| crystal | symmetry | system | functional | remark | smallest-magnitude principal value of the ²⁹Si hyperfine tensor [MHz] | ²⁹Si principal hyperfine coupling constant (intermediate in magnitude) [MHz] | ²⁹Si principal hyperfine coupling constant of largest magnitude [MHz] |
|---|---|---|---|---|---|---|---|
| diamond cubic silicon | - | complex formed by an interstitial manganese atom and substitutional boron (Mnᵢ–B_Si), charge +1, spin 5/2, about C3v symmetry, nucleus: Si with 4 Si at 2.35 to 2.36 Å, 4.64 Å from the atom with the most spin, mean of 3 alike | HSE06 | the isotropic part lacks core polarization | -1.31 | -1.39 | -2.21 |
| 4H-silicon carbide | No. 186 | titanium substitutional on silicon (Ti_Si), 4H polytype, charge -1, spin 1/2, on the quasi-cubic site of Si, about C1 symmetry, nucleus: Si with 4 C at 1.84 to 1.90 Å, 3.18 Å from the atom with the most spin, the lower in isotropic coupling's size of 2 such | HSE06 | not fully relaxed; sensitive to the k-mesh; the isotropic part lacks core polarization | -25.2 | -25.5 | -28.5 |
| β-silicon nitride | - | zinc substitutional on silicon (Zn_Si), charge -1, spin 1/2, about Cs symmetry, nucleus: Si with 4 N at 1.73 to 1.74 Å, 3.34 Å from the atom with the most spin, mean of 2 alike | HSE06 | the isotropic part lacks core polarization | 1.53 | 3.22 | 3.36 |
| alpha-quartz silica | No. 154 | complex formed by a vacant silicon site and a fluorine substitutional on oxygen (Va_Si–F_O), charge -2, spin 1/2, about C1 symmetry, nucleus: Si with 4 O at 1.61 to 1.62 Å, 4.23 Å from the atom with the most spin | HSE06 | HSE06, which gave the structure, may spread the hole too far; the isotropic part lacks core polarization | -3.23 | -3.28 | -4.83 |